Simulation summary

r²SCAN+rVV10 run on vacancy-compensated 12.5 cation% Y-doped HfO2 in the polar Pca21 structure (3.12% of O sites vacant, layer-by-layer dopant filling of adjoining cation planes stacked along a), stress: 0, cell: Hf28Y4O62, polarization reversal path: lowest found without constraints, formula units switched: 32 (remark: not checked against measurements) finished: switching barrier = 46.8 meV per formula unit
DFT-LDA run on strontium-doped ZrO2 in the polar Pca2_1 phase, Sr on 3.12% of cation sites with compensating V_O on 1.56% of O sites, biaxially strained (+2%) (111) film, single Zr31SrO63 SQS, coherent polarization reversal by exchange of the polar and nonpolar spacer layers (remark: not checked against measurements) finished: switching barrier = 28.2 meV per formula unit, energy of the reversed state relative to the start, with the dopants left in place = 12.9 meV per formula unit, spontaneous polarization (half the charge switched along c) = 46.9 μC/cm²
DFT (PBEsol) run on polar orthorhombic (Pca21) HfO2 with Al on 6.25% of the cation sites and compensating vacancies on 1.56% of the O sites, (001) film at -3% biaxial strain, one quasi-random Hf30Al2O63 cell, uniform polarization reversal through the tetragonal structure (remark: not checked against measurements) finished: switching barrier = 80.6 meV per formula unit, energy of the reversed state relative to the start, with the dopants left in place = 37.9 meV per formula unit, spontaneous polarization (half the charge switched along c) = 55.2 μC/cm²
DFT (PBEsol) run on Hf0.5Zr0.5O2, polar orthorhombic phase (Pca21), biaxially strained (+1%) (111) film, single Hf16Zr16O64 SQS, coherent polarization reversal by exchange of the polar and nonpolar spacer layers (remark: not checked against measurements; another path to the same state is lower) finished: switching barrier = 83.2 meV per formula unit
r²SCAN+rVV10 run on wurtzite Al0.75Sc0.25N doped with 8.33% In on the cation sites, zero stress, single Al32Sc12In4N48 SQS, homogeneous polarization switching via the nonpolar h-BN-like phase (remark: not checked against measurements) finished: switching barrier = 149.9 meV per formula unit, energy of the reversed state relative to the start, with the dopants left in place = 9.8 meV per formula unit, spontaneous polarization (half the charge switched along c) = 116.9 μC/cm²
HSE06 on r²SCAN+rVV10 geometries run on scandium-doped ZrO2 in the polar Pca2_1 phase, Sc on 6.25% of cation sites with compensating V_O on 1.56% of O sites, (001) film, -1% biaxial strain, Zr30Sc2O63 SQS cell, homogeneous polarization switching via Pbcm with O crossing the cation planes (remark: not checked against measurements) finished: switching barrier = 159.4 meV per formula unit
r²SCAN+rVV10 run on magnesium-doped ZrO2 in the polar Pca2_1 phase, Mg on 3.12% of cation sites with compensating V_O on 1.56% of O sites, (111) film, in-plane biaxial strain +3%, a single quasi-random Zr31MgO63 configuration, best (lowest) unconstrained path found for reversing P in 32 f.u. (remark: not checked against measurements; the polar phase is strongly distorted) finished: switching barrier = 12.9 meV per formula unit
HSE06 on r²SCAN+rVV10 geometries run on polar orthorhombic (Pca21) HfO2 with Ca on 3.12% of the cation sites and compensating vacancies on 1.56% of the O sites, (001) film at +1% biaxial strain, one quasi-random Hf31CaO63 cell, uniform polarization reversal with the polar and spacer layers swapping roles (remark: not checked against measurements; may be too low, as this method's own top may lie elsewhere) finished: switching barrier = 21.2 meV per formula unit
HSE06 on r²SCAN+rVV10 geometries run on Pca2₁ Hf0.25Zr0.75O2 with an uncompensated oxygen-vacancy concentration of 1.56% of the O sublattice, zero stress, single Zr24Hf8O63 SQS cell, homogeneous polarization switching with polar and spacer layers interchanged (remark: not checked against measurements) finished: switching barrier = 48.5 meV per formula unit
r²SCAN+rVV10 run on B4 Al0.75Sc0.25N with 8.33% P occupancy of the anion site, cell relaxed to zero stress, single Al36Sc12P4N44 SQS, lowest-energy polarization inversion path found with no imposed uniformity, 48 f.u. (remark: not checked against measurements) finished: switching barrier = 71.7 meV per formula unit
HSE06 on r²SCAN+rVV10 geometries run on Mg-Nb co-doped wurtzite GaN with 16.7% Mg and 8.33% Nb on the cation sites, cell relaxed to zero stress, single Ga36Mg8Nb4N48 SQS, lowest-energy polarization inversion path found with no imposed uniformity, 48 f.u. (remark: not checked against measurements) finished: switching barrier = 92.6 meV per formula unit
r²SCAN+rVV10 run on wurtzite Al0.75Sc0.25N doped with 16.7% Gd on the cation sites, cell relaxed to zero stress, single Al28Sc12Gd8N48 SQS, lowest-energy polarization inversion path found with no imposed uniformity, 48 f.u. (remark: not checked against measurements) finished: switching barrier = 48.6 meV per formula unit
DFT (r2SCAN) run on wurtzite GaN doped with 8.33% Sc on the cation sites, (0001) epitaxial film, biaxial strain of -1%, alloy modelled by one Ga44Sc4N48 SQS, spatially uniform P reversal passing through hexagonal BN-like layers (remark: not checked against measurements) finished: switching barrier = 557.5 meV per formula unit, energy of the reversed state relative to the start, with the dopants left in place = 0.0 meV per formula unit
HSE06 on r²SCAN+rVV10 geometries run on barium-doped HfO2 in the polar Pca2_1 phase, Ba on 3.12% of cation sites with compensating V_O on 1.56% of O sites, (001) film, in-plane biaxial strain 0%, a single quasi-random Hf31BaO63 configuration, best (lowest) unconstrained path found for reversing P in 32 f.u. (remark: not checked against measurements) finished: switching barrier = 39.0 meV per formula unit
DFT (PBEsol) run on wurtzite AlN with Mg on 16.7% of the cation sites and Ta on 8.33% of the cation sites, (0001) film at 0% biaxial strain, one quasi-random Al36Mg8Ta4N48 cell, lowest unconstrained path found for polarization reversal in 48 formula units (remark: not checked against measurements) finished: switching barrier = 79.5 meV per formula unit
HSE06 on r²SCAN+rVV10 geometries run on polar o-HfO2 with 6.25% of the cations replaced by Ce, (001) layer under equibiaxial strain of 0%, one Hf30Ce2O64 special quasi-random cell, domain-wall-free polarization reversal through the tetragonal phase (remark: not checked against measurements) finished: switching barrier = 69.9 meV per formula unit
DFT-LDA run on polar orthorhombic (Pca21) ZrO2 with Ti on 12.5% of the cation sites, stress-free, one quasi-random Zr28Ti4O64 cell, uniform polarization reversal with oxygen crossing the cation planes, through Pbcm (remark: not checked against measurements) finished: switching barrier = 99.5 meV per formula unit, energy of the reversed state relative to the start, with the dopants left in place = -0.1 meV per formula unit, spontaneous polarization (half the charge switched along c) = 67.2 μC/cm²
DFT-LDA run on polar orthorhombic (Pca21) Hf0.75Zr0.25O2, stress-free, one quasi-random Hf24Zr8O64 cell, uniform polarization reversal with oxygen crossing the cation planes, through Pbcm (remark: not checked against measurements) finished: switching barrier = 157.1 meV per formula unit, spontaneous polarization (half the charge switched along c) = 67.1 μC/cm²
DFT (r2SCAN) run on polar orthorhombic (Pca21) ZrO2 with Al on 12.5% of the cation sites and Ta on 12.5% of the cation sites, zero stress, single Zr24Al4Ta4O64 SQS cell, homogeneous polarization switching with polar and spacer layers interchanged (remark: not checked against measurements) finished: switching barrier = 9.2 meV per formula unit, energy of the reversed state relative to the start, with the dopants left in place = 1.6 meV per formula unit, spontaneous polarization (half the charge switched along c) = 32.1 μC/cm²
HSE06 on r²SCAN+rVV10 geometries run on polar o-ZrO2 with 6.25% of the cations replaced by Ge, (111) layer under equibiaxial strain of +2%, one Zr30Ge2O64 special quasi-random cell, domain-wall-free polarization reversal through the tetragonal phase (remark: not checked against measurements; the polar phase is strongly distorted; the path passes a structure below both polar states; the tetragonal structure is distorted) finished: switching barrier = 16.4 meV per formula unit
DFT (r2SCAN) run on wurtzite GaN doped with 4.17% B on the cation sites, (0001) film, in-plane biaxial strain 0%, a single quasi-random Ga46B2N48 configuration, best (lowest) unconstrained path found for reversing P in 48 f.u. (remark: not checked against measurements) finished: switching barrier = 109.5 meV per formula unit
HSE06 on r²SCAN+rVV10 geometries run on boron-doped wurtzite AlN, 16.7% of cation sites, column-ordered along the c direction, stress: 0, cell: Al40B8N48, polarization reversal path: lowest found without constraints, formula units switched: 48 (remark: not checked against measurements) finished: switching barrier = 87.7 meV per formula unit
r²SCAN+rVV10 run on wurtzite GaN doped with 50% Sc on the cation sites, (0001) epitaxial film, biaxial strain of -3%, alloy modelled by one Ga24Sc24N48 SQS, spatially uniform P reversal passing through hexagonal BN-like layers (remark: not checked against measurements) finished: switching barrier = 365.6 meV per formula unit, energy of the reversed state relative to the start, with the dopants left in place = 0.9 meV per formula unit
r²SCAN+rVV10 run on wurtzite GaN with Zn on 25% of the cation sites and Nb on 12.5% of the cation sites, stress-free, one quasi-random Ga30Zn12Nb6N48 cell, uniform polarization reversal through the layered hexagonal structure (remark: not checked against measurements) finished: switching barrier = 277.0 meV per formula unit, energy of the reversed state relative to the start, with the dopants left in place = -2.6 meV per formula unit, spontaneous polarization (half the charge switched along c) = 128.6 μC/cm²
DFT-LDA run on La-doped ferroelectric ZrO2 (Pca21, 6.25% cation substitution, 1.56% of O sites vacant for charge compensation) with dopants filling adjacent (001) cation planes one after another, zero stress, Zr30La2O63 supercell, homogeneous switching with the polar and spacer layers exchanging roles (remark: not checked against measurements) finished: switching barrier = 37.2 meV per formula unit, energy of the reversed state relative to the start, with the dopants left in place = 14.2 meV per formula unit, spontaneous polarization (half the charge switched along c) = 52.1 μC/cm²
r²SCAN+rVV10 run on polar orthorhombic (Pca21) ZrO2 with Gd on 6.25% of the cation sites and compensating vacancies on 1.56% of the O sites, (001) film at -1% biaxial strain, one quasi-random Zr30Gd2O63 cell, uniform polarization reversal with the polar and spacer layers swapping roles (remark: not checked against measurements) finished: switching barrier = 23.8 meV per formula unit, energy of the reversed state relative to the start, with the dopants left in place = 10.1 meV per formula unit, spontaneous polarization (half the charge switched along c) = 50.2 μC/cm²
DFT (PBEsol) run on Y–Ti co-doped polar o-phase Hf0.5Zr0.5O2 (Pca2_1) with Y on 6.25% and Ti on 3.12% of cation sites, compensated by vacancies on 1.56% of O sites, zero stress, single Zr15Hf14Y2TiO63 SQS cell, homogeneous polarization switching with polar and spacer layers interchanged (remark: not checked against measurements) finished: switching barrier = 32.3 meV per formula unit, energy of the reversed state relative to the start, with the dopants left in place = 8.8 meV per formula unit, spontaneous polarization (half the charge switched along c) = 48.8 μC/cm²
DFT (PBEsol) run on wurtzite AlN doped with 37.5% Sc on the cation sites, cell relaxed to zero stress, single Al30Sc18N48 SQS, lowest-energy polarization inversion path found with no imposed uniformity, 48 f.u. (remark: not checked against measurements; its saddle is one of uniform reversal) finished: switching barrier = 30.8 meV per formula unit
HSE06 on r²SCAN+rVV10 geometries run on wurtzite GaN doped with 41.7% Sc on the cation sites, (0001) epitaxial film, biaxial strain of -2%, alloy modelled by one Ga28Sc20N48 SQS, spatially uniform P reversal passing through hexagonal BN-like layers (remark: not checked against measurements) finished: switching barrier = 396.3 meV per formula unit
DFT (PBEsol) run on wurtzite GaN doped with 8.33% Gd on the cation sites, (0001) film, in-plane biaxial strain -1%, a single quasi-random Ga44Gd4N48 configuration, best (lowest) unconstrained path found for reversing P in 48 f.u. (remark: not checked against measurements) finished: switching barrier = 96.4 meV per formula unit
DFT-LDA run on polar orthorhombic (Pca21) Hf0.5Zr0.5O2 with La on 6.25% of the cation sites, Ti on 3.12% of the cation sites and compensating vacancies on 1.56% of the O sites, stress-free, one quasi-random Zr15Hf14La2TiO63 cell, uniform polarization reversal with oxygen crossing the cation planes, through Pbcm (remark: not checked against measurements) finished: switching barrier = 129.7 meV per formula unit, energy of the reversed state relative to the start, with the dopants left in place = 5.2 meV per formula unit, spontaneous polarization (half the charge switched along c) = 66.6 μC/cm²
HSE06 on r²SCAN+rVV10 geometries run on polar orthorhombic (Pca21) ZrO2 with Si on 3.12% of the cation sites and uncompensated vacancies on 1.56% of the O sites, stress-free, one quasi-random Zr31SiO63 cell, lowest unconstrained path found for polarization reversal in 32 formula units (remark: not checked against measurements; may be too low; the saddle is unconfirmed; a path that begins at a vacancy wasn't tried) finished: switching barrier = 62.5 meV per formula unit